DFT results

At the transition-state theory on rev-vdW-DF2//r2SCAN+rVV10 level, the reaction O-H* + Hf(NMe2)4 → O-Hf(NMe2)3* + HNMe2 (Hf(NMe2)4 = tetrakis(dimethylamido)hafnium) at a full inhibitor layer of HCOOH (bound by HCOOH + OH* → CHO2* + H2O; 4.1 per nm²), less one molecule per cell, on non-crystalline SiO₂ with 4.1 surface OH groups per square nanometer (A = 1.45 nm², P = 10 Pa) (remark: not checked against measurements; from a constrained structure, not a true saddle; one patch of a glass that a learned potential made; the slab has a lower form; with estimated vibrations) shows an Arrhenius activation energy Ea with the adsorbed state as initial state, T = 250 °C of 0.04 eV, a lg(k/s⁻¹) for the reaction starting from the adsorbed state, 250 °C of 12.7, a log10 of the back-reaction rate constant in s⁻¹ at 250 °C of 3.5 and a log10 of the reactive sticking probability at 250 °C of -2.6.